Calculated properties

formula; space group; case; functional; volume [Å³ per atom]
ordered Sn0.625Si0.375; P3m1, #156; at 2 GPa; PET-OMat-S (machine-learned potential); 28.8